First-principles data

| formula | symmetry | functional | energy difference ΔE with respect to the wurtzite phase [meV atom⁻¹] |
|---|---|---|---|
| gallium nitride | P4_2/mnm | MACE-MPA-0 (machine-learned potential) | 50.98 |